DFT results

crystal & system & method & remark & result \\
\hline
initially bare Cu(111), after adsorbing 1.5 I per nm² & reaction I(g) → I(surface), 0.66 nm² cell & r2SCAN+rVV10 & this method missed its lab check & coverage-averaged reaction energy, 0 → this coverage -3.10 eV \\
clean p(2×2)-reconstructed Si(100) surface with asymmetric (buckled) dimers after uptake of 1.7 HCl/nm² & reaction HCl(g) → HCl(surface, split or whole), 1.18 nm² surface cell & HSE06//r2SCAN+rVV10 & r2SCAN+rVV10 missed its lab check on metals & coverage-averaged reaction energy, 0 → this coverage -2.78 eV; mean energy of reaction for raising the coverage from 0.8 per nm² to this value -2.82 eV \\
silanol-terminated α-cristobalite SiO$_2$(101) (4.9 single silanols/nm²) with 3.7 OH/nm² replaced by Cl & reaction OH(surface) + 1/2 Cl2(g) → Cl(surface) + 1/2 O2(g) + 1/2 H2(g), 1.63 nm² surface cell & rev-vdW-DF2//r2SCAN+rVV10 & not checked against measurements & coverage-averaged reaction energy, 0 → this coverage 1.74 eV \\
Si0.5Ge0.5(100)-(2×1), with one Cl on each dimer atom, after adsorbing 19.6 O per nm² & reaction 1/2 O2(g) → O(surface), 1.23 nm² cell & rev-vdW-DF2//r2SCAN+rVV10 & r2SCAN+rVV10 missed its lab check on metals; a rebuilt layer, which a real surface needn't reach; one random arrangement of the alloy & coverage-averaged reaction energy, 0 → this coverage -3.76 eV; mean energy of reaction for raising the coverage from 13.1 per nm² to this value -3.86 eV \\